Crystal	Space group	System	Functional	Remark	Vacuum work function [eV]
Ti3MoC4	I4/mmm	(100) surface, 10.7 Å film	r²SCAN	-	3.9
Rh2CoSb	I4/mmm	(100) surface, 7.9 Å film	rVV10	-	4.8
NiCu	R-3m	(10-11) surface, 8.5 Å film	HSE	doubtful	4.2
(100) LaNi2SnP surface	P4/nmm	8.5 Å slab	HSEsol	-	4.0
(001) TaIr surface	I4_1/amd	10.4 Å slab	mBEEF	-	4.5
(100) HfNb4N5 surface	I4/m	3.5 Å slab	r²SCAN	-	3.4
PtPd3Ag2	-	thin (001)-oriented layer, slab thickness of about 8 Å, indexed in the ordered cell, Ag atoms nearest the surface replaced with Au	HSE	-	5.2
(010) BaCaZn surface	C2/m	8.8 Å slab	HSE	-	2.5